one CO2 molecule on free-standing monolayer 1H-MoS2 with a hole of one ring (three Mo and three S columns) by rev-vdW-DF2 on r2SCAN+rVV10 geometries (remark: r2SCAN+rVV10 missed its lab check on the few such cases measured; the empty sheet may be in a higher spin state; one such state, which may not be the lowest) => energy relative to the free gas when chemisorbed -2.81 eV
single Cl2 molecule + free-standing graphene with a 6-atom, single-hexagon pore by RPBE-D3(0) on r2SCAN+rVV10 geometries (remark: r2SCAN+rVV10 missed its lab check on the few such cases measured; one such state, which may not be the lowest) => E(dissociated, chemisorbed) − E(free gas + sheet) -5.11 eV
one Ne atom on free-standing monolayer 1H-WSe2 with one Se vacancy in the upper face by HSE06-D3(BJ) on r2SCAN+rVV10 geometries (remark: r2SCAN+rVV10 missed its lab check on the few such cases measured; new bonds form within the sheet) => energy at the in-pore minimum relative to the free gas 2.44 eV
one Ar atom on freestanding graphene with a di-vacancy by RPBE-D3(0) on r2SCAN+rVV10 geometries (remark: r2SCAN+rVV10 missed its lab check on the few such cases measured; bonds of the sheet break open; the top is a crossing of two spin states, not a saddle; the spin crossing may be too high; partly strain, at r2SCAN+rVV10's lattice constant) => permeation transition-state energy relative to the gas phase 8.00 eV, Ea for membrane permeation (from the physisorbed state) 8.08 eV